Computed values

Compound & Symmetry & Case & Functional & Result \\
\hline
Li2PdGa & F-43m & - & SCAN & density of states within about 0.2 eV of the Fermi level 0.339 states/eV per atom; mean Fermi velocity 9.088 10⁵ m/s \\
Pb2HfNbO6 & P4/mmm, #123 & -2% uniaxial deformation along [100] & LDA & density of states within about 0.2 eV of the Fermi level 0.343 states/eV per atom; energy relative to the unstrained cell 5.997 meV/atom; uniaxial stress, positive in tension -7.357 GPa \\